First-principles data

1. Au2Ga (space group Pnma): HSE06 formation energy from the elements -0.14 eV/atom
2. VTe2 (space group No. 164): r²SCAN+rVV10 formation energy from the elements -0.44 eV/atom
3. CdTi (space group No. 129): RPA@r²SCAN formation energy from the elements -0.08 eV/atom
4. SnTi4Sb (space group No. 187), superlattice with 1/1 periodicity: SevenNet-0 (machine-learned potential) formation energy from the elements -0.45 eV/atom